DFT results

When CaNb2N4 (space group Pc) is calculated with r²SCAN+rVV10, the E_f is -1.3 eV per atom. When LiNi3Fe2O8 (lithium nickel iron oxide) (space group No. 166) is calculated with r²SCAN+U, the E_f is -1.4 eV per atom. When AgTaO3 (silver tantalate) (space group No. 63) is calculated with r²SCAN+rVV10, the E_f is -2.2 eV per atom. We ran PBE on K2Mn2FeS4 (potassium manganese iron sulfide) (space group No. 68) and found that its E_f is -0.9 eV per atom. We ran r²SCAN+U on Mo2Zr2I5Cl9 (space group No. 1) and found that its E_f is -1.4 eV per atom. We ran r2SCAN on Li5Ni3O8 (space group P2/m) and found that its E_f is -1.6 eV per atom. When Tl2HgZnF6 (thallium mercury zinc fluoride) (space group No. 148) is calculated with HSE06, the E_f is -1.9 eV per atom. When MgV2O4 (magnesium vanadium oxide) (space group No. 74) is calculated with r²SCAN+U, the E_f is -2.6 eV per atom.